{"compound": "AuGaTe3", "space_group": "P-1", "system": "(010) surface, 6.4 Å film", "method": "PBEsol", "average nearest-neighbour interatomic distance [Å]": 2.613, "slab thickness between the outermost nuclei [Å]": 5.515, "minimum nearest-neighbour distance [Å]": 2.570}
{"compound": "Hg2SeTe", "space_group": "Pmn21", "system": "(010) surface, 9.0 Å film", "method": "r2SCAN", "average nearest-neighbour interatomic distance [Å]": 2.670, "slab thickness between the outermost nuclei [Å]": 7.195, "minimum nearest-neighbour distance [Å]": 2.604}
{"compound": "rock-salt NpTe", "system": "(110) face, 10.8 Å thick", "method": "PBEsol", "average nearest-neighbour interatomic distance [Å]": 3.016, "slab thickness between the outermost nuclei [Å]": 9.006, "minimum nearest-neighbour distance [Å]": 2.961}
{"compound": "Al3 Cu2 Hf2 Ni1 Sc1", "space_group": "Amm2", "system": "(010) face, 11.1 Å thick", "method": "r2SCAN", "average nearest-neighbour interatomic distance [Å]": 2.514, "slab thickness between the outermost nuclei [Å]": 9.763, "minimum nearest-neighbour distance [Å]": 2.437}
{"compound": "Ce2 S3", "space_group": "Pnma", "system": "(001) face, 7.6 Å thick", "method": "PBEsol", "average nearest-neighbour interatomic distance [Å]": 2.744, "slab thickness between the outermost nuclei [Å]": 7.011, "minimum nearest-neighbour distance [Å]": 2.714}
{"compound": "NbRh3", "space_group": "Pm-3m", "system": "(311) surface, 5.8 Å film", "method": "r2SCAN", "average nearest-neighbour interatomic distance [Å]": 2.589, "slab thickness between the outermost nuclei [Å]": 4.558, "minimum nearest-neighbour distance [Å]": 2.526}
{"compound": "BaIrSbO6", "space_group": "P312", "system": "(11-20) surface, 5.3 Å film", "method": "r2SCAN", "average nearest-neighbour interatomic distance [Å]": 1.943, "slab thickness between the outermost nuclei [Å]": 5.088, "minimum nearest-neighbour distance [Å]": 1.785}
{"compound": "Au3Ag4", "space_group": "C2/m", "system": "(001) surface, 12.5 Å film", "method": "r2SCAN", "average nearest-neighbour interatomic distance [Å]": 2.792, "slab thickness between the outermost nuclei [Å]": 11.01, "minimum nearest-neighbour distance [Å]": 2.724}
{"compound": "Heusler YAu2In", "space_group": "Fm-3m", "system": "(110) surface, 9.7 Å film", "method": "r2SCAN", "average nearest-neighbour interatomic distance [Å]": 2.982, "slab thickness between the outermost nuclei [Å]": 7.418, "minimum nearest-neighbour distance [Å]": 2.968}
{"compound": "Cu1 In4 Pd5", "space_group": "P4/mmm", "system": "(110) face, 4.5 Å thick", "method": "r2SCAN", "average nearest-neighbour interatomic distance [Å]": 2.709, "slab thickness between the outermost nuclei [Å]": 2.667, "minimum nearest-neighbour distance [Å]": 2.522}
{"compound": "Lu1 Zn2", "space_group": "Imma", "system": "(110) face, 7.3 Å thick", "method": "r2SCAN", "average nearest-neighbour interatomic distance [Å]": 2.632, "slab thickness between the outermost nuclei [Å]": 6.479, "minimum nearest-neighbour distance [Å]": 2.501}
{"compound": "Zr2VSi2", "space_group": "P4/mbm", "system": "(100) surface, 6.6 Å film", "method": "r2SCAN", "average nearest-neighbour interatomic distance [Å]": 2.566, "slab thickness between the outermost nuclei [Å]": 5.418, "minimum nearest-neighbour distance [Å]": 2.405}
{"compound": "Ag3 Ge1 S4", "space_group": "Pmn2₁", "system": "(110) face, 10.2 Å thick", "method": "r2SCAN", "average nearest-neighbour interatomic distance [Å]": 2.326, "slab thickness between the outermost nuclei [Å]": 9.533, "minimum nearest-neighbour distance [Å]": 2.219}
{"compound": "Sr2AsCl", "space_group": "R-3m", "system": "(11-20) surface, 4.5 Å film", "method": "HSE06", "average nearest-neighbour interatomic distance [Å]": 2.888, "slab thickness between the outermost nuclei [Å]": 2.306, "minimum nearest-neighbour distance [Å]": 2.870}
{"compound": "Mn1 Se8 Ti4", "space_group": "F4̄3m", "system": "(001) face, 15.5 Å thick", "method": "PBEsol", "average nearest-neighbour interatomic distance [Å]": 2.449, "slab thickness between the outermost nuclei [Å]": 13.52, "minimum nearest-neighbour distance [Å]": 2.369}
{"compound": "Al1 Au2 Hf1", "space_group": "P6₃/mmc", "system": "(101̄0) face, 7.6 Å thick", "method": "r2SCAN", "average nearest-neighbour interatomic distance [Å]": 2.661, "slab thickness between the outermost nuclei [Å]": 6.217, "minimum nearest-neighbour distance [Å]": 2.581}